{"formula": "RbSnIO6", "sg": "P6_322", "case": "n-type carriers", "xc": "HSE06 + spin-orbit coupling", "absolute Seebeck coefficient S(T = 300 K) at doping level N = 1e+18 cm⁻³ [μV/K]": -423, "absolute Seebeck coefficient S(T = 300 K) at doping level N = 1e+19 cm⁻³ [μV/K]": -231, "absolute Seebeck coefficient S(T = 300 K) at doping level N = 1e+20 cm⁻³ [μV/K]": -80, "absolute Seebeck coefficient S(T = 300 K) at doping level N = 1e+21 cm⁻³ [μV/K]": -21}
{"formula": "Zn2SnSiN4", "sg": "Pmn2_1", "case": "n-type carriers", "xc": "HSE06 + spin-orbit coupling", "absolute Seebeck coefficient S(T = 300 K) at doping level N = 1e+18 cm⁻³ [μV/K]": -315, "absolute Seebeck coefficient S(T = 300 K) at doping level N = 1e+19 cm⁻³ [μV/K]": -138, "absolute Seebeck coefficient S(T = 300 K) at doping level N = 1e+20 cm⁻³ [μV/K]": -37}
{"formula": "CaH2P2O7", "sg": "C2/c", "case": "n-type carriers", "xc": "r²SCAN + spin-orbit coupling", "absolute Seebeck coefficient S(T = 300 K) at doping level N = 1e+18 cm⁻³ [μV/K]": -411, "absolute Seebeck coefficient S(T = 300 K) at doping level N = 1e+19 cm⁻³ [μV/K]": -220, "absolute Seebeck coefficient S(T = 300 K) at doping level N = 1e+20 cm⁻³ [μV/K]": -72}
{"formula": "Zn2TeSe", "sg": "Cm", "case": "holes", "xc": "HSE06 + spin-orbit coupling", "absolute Seebeck coefficient S(T = 300 K) at doping level N = 1e+18 cm⁻³ [μV/K]": 398, "absolute Seebeck coefficient S(T = 300 K) at doping level N = 1e+19 cm⁻³ [μV/K]": 215, "absolute Seebeck coefficient S(T = 300 K) at doping level N = 1e+20 cm⁻³ [μV/K]": 95, "absolute Seebeck coefficient S(T = 300 K) at doping level N = 1e+21 cm⁻³ [μV/K]": 38}
{"formula": "K3NaP2O6F2", "sg": "P-3m1", "case": "holes", "xc": "HSE06 + spin-orbit coupling", "absolute Seebeck coefficient S(T = 300 K) at doping level N = 1e+18 cm⁻³ [μV/K]": 660, "absolute Seebeck coefficient S(T = 300 K) at doping level N = 1e+19 cm⁻³ [μV/K]": 462, "absolute Seebeck coefficient S(T = 300 K) at doping level N = 1e+20 cm⁻³ [μV/K]": 265, "absolute Seebeck coefficient S(T = 300 K) at doping level N = 1e+21 cm⁻³ [μV/K]": 99}
{"formula": "WSeS", "sg": "P-6m2", "case": "n-type carriers", "xc": "HSE06 + spin-orbit coupling", "absolute Seebeck coefficient S(T = 300 K) at doping level N = 1e+18 cm⁻³ [μV/K]": -494, "absolute Seebeck coefficient S(T = 300 K) at doping level N = 1e+19 cm⁻³ [μV/K]": -296, "absolute Seebeck coefficient S(T = 300 K) at doping level N = 1e+20 cm⁻³ [μV/K]": -106, "absolute Seebeck coefficient S(T = 300 K) at doping level N = 1e+21 cm⁻³ [μV/K]": -35}
{"formula": "Ca3TeSe2", "sg": "P-3m1", "case": "holes", "xc": "HSE06 + spin-orbit coupling", "absolute Seebeck coefficient S(T = 300 K) at doping level N = 1e+18 cm⁻³ [μV/K]": 414, "absolute Seebeck coefficient S(T = 300 K) at doping level N = 1e+19 cm⁻³ [μV/K]": 225, "absolute Seebeck coefficient S(T = 300 K) at doping level N = 1e+20 cm⁻³ [μV/K]": 82, "absolute Seebeck coefficient S(T = 300 K) at doping level N = 1e+21 cm⁻³ [μV/K]": 25}
{"formula": "rock-salt BaO", "case": "holes", "xc": "r²SCAN + spin-orbit coupling", "absolute Seebeck coefficient S(T = 300 K) at doping level N = 1e+18 cm⁻³ [μV/K]": 657, "absolute Seebeck coefficient S(T = 300 K) at doping level N = 1e+19 cm⁻³ [μV/K]": 459, "absolute Seebeck coefficient S(T = 300 K) at doping level N = 1e+20 cm⁻³ [μV/K]": 267, "absolute Seebeck coefficient S(T = 300 K) at doping level N = 1e+21 cm⁻³ [μV/K]": 109}
{"formula": "BiTiNbO6", "sg": "P1", "case": "holes", "xc": "HSE06 + spin-orbit coupling", "absolute Seebeck coefficient S(T = 300 K) at doping level N = 1e+18 cm⁻³ [μV/K]": 665, "absolute Seebeck coefficient S(T = 300 K) at doping level N = 1e+19 cm⁻³ [μV/K]": 468, "absolute Seebeck coefficient S(T = 300 K) at doping level N = 1e+20 cm⁻³ [μV/K]": 273, "absolute Seebeck coefficient S(T = 300 K) at doping level N = 1e+21 cm⁻³ [μV/K]": 93}
{"formula": "Ag3Bi3TiS8", "sg": "R-3m", "case": "holes", "xc": "r²SCAN + spin-orbit coupling", "remark": "The undoped crystal's own electrons and holes change the coefficient by 10 μV/K or more up to 10¹⁸ per cm³ at 600 K and up to 10¹⁹ at 900 K, and the second set's often at heavier doping and lower temperature too. Those values hang on the gap, and on giving electrons and holes the same relaxation time. r2SCAN usually makes a gap too narrow. HSE06 gives these bands a gap of 0.89 eV", "absolute Seebeck coefficient S(T = 300 K) at doping level N = 1e+18 cm⁻³ [μV/K]": 437, "absolute Seebeck coefficient S(T = 300 K) at doping level N = 1e+19 cm⁻³ [μV/K]": 246, "absolute Seebeck coefficient S(T = 300 K) at doping level N = 1e+20 cm⁻³ [μV/K]": 104, "absolute Seebeck coefficient S(T = 300 K) at doping level N = 1e+21 cm⁻³ [μV/K]": 25}
{"formula": "Rb3ScF6", "sg": "Fm-3m", "case": "n-type carriers", "xc": "r²SCAN + spin-orbit coupling", "absolute Seebeck coefficient S(T = 300 K) at doping level N = 1e+18 cm⁻³ [μV/K]": -412, "absolute Seebeck coefficient S(T = 300 K) at doping level N = 1e+19 cm⁻³ [μV/K]": -221, "absolute Seebeck coefficient S(T = 300 K) at doping level N = 1e+20 cm⁻³ [μV/K]": -73}
{"formula": "AgSbTe2", "sg": "R-3m", "case": "holes", "xc": "HSE06 + spin-orbit coupling", "absolute Seebeck coefficient S(T = 300 K) at doping level N = 1e+18 cm⁻³ [μV/K]": 25, "absolute Seebeck coefficient S(T = 300 K) at doping level N = 1e+19 cm⁻³ [μV/K]": 27, "absolute Seebeck coefficient S(T = 300 K) at doping level N = 1e+20 cm⁻³ [μV/K]": 39, "absolute Seebeck coefficient S(T = 300 K) at doping level N = 1e+21 cm⁻³ [μV/K]": 45}
{"formula": "BiB2O4F", "sg": "P3_2", "case": "n-type carriers", "xc": "r²SCAN + spin-orbit coupling", "absolute Seebeck coefficient S(T = 300 K) at doping level N = 1e+18 cm⁻³ [μV/K]": -688, "absolute Seebeck coefficient S(T = 300 K) at doping level N = 1e+19 cm⁻³ [μV/K]": -490, "absolute Seebeck coefficient S(T = 300 K) at doping level N = 1e+20 cm⁻³ [μV/K]": -292, "absolute Seebeck coefficient S(T = 300 K) at doping level N = 1e+21 cm⁻³ [μV/K]": -102}
{"formula": "CuGaGeS4", "sg": "I-4", "case": "n-type carriers", "xc": "r²SCAN + spin-orbit coupling", "absolute Seebeck coefficient S(T = 300 K) at doping level N = 1e+18 cm⁻³ [μV/K]": -469, "absolute Seebeck coefficient S(T = 300 K) at doping level N = 1e+19 cm⁻³ [μV/K]": -276, "absolute Seebeck coefficient S(T = 300 K) at doping level N = 1e+20 cm⁻³ [μV/K]": -114, "absolute Seebeck coefficient S(T = 300 K) at doping level N = 1e+21 cm⁻³ [μV/K]": -44}
{"formula": "Ag2ZnSiTe4", "sg": "I-42m", "case": "holes", "xc": "r²SCAN + spin-orbit coupling", "remark": "The undoped crystal's own electrons and holes change the coefficient by 10 μV/K or more up to 10¹⁸ per cm³ at 600 K and up to 10¹⁹ at 900 K, and the second set's often at heavier doping and lower temperature too. Those values, of which some even have their sign reversed, hang on the gap, and on giving electrons and holes the same relaxation time. r2SCAN usually makes a gap too narrow. HSE06 gives these bands a gap of 0.75 eV", "absolute Seebeck coefficient S(T = 300 K) at doping level N = 1e+18 cm⁻³ [μV/K]": 325, "absolute Seebeck coefficient S(T = 300 K) at doping level N = 1e+19 cm⁻³ [μV/K]": 174, "absolute Seebeck coefficient S(T = 300 K) at doping level N = 1e+20 cm⁻³ [μV/K]": 106, "absolute Seebeck coefficient S(T = 300 K) at doping level N = 1e+21 cm⁻³ [μV/K]": 52}
{"formula": "double perovskite Sr2YTaO6", "case": "n-type carriers", "xc": "r²SCAN + spin-orbit coupling", "absolute Seebeck coefficient S(T = 300 K) at doping level N = 1e+18 cm⁻³ [μV/K]": -486, "absolute Seebeck coefficient S(T = 300 K) at doping level N = 1e+19 cm⁻³ [μV/K]": -294, "absolute Seebeck coefficient S(T = 300 K) at doping level N = 1e+20 cm⁻³ [μV/K]": -144, "absolute Seebeck coefficient S(T = 300 K) at doping level N = 1e+21 cm⁻³ [μV/K]": -83}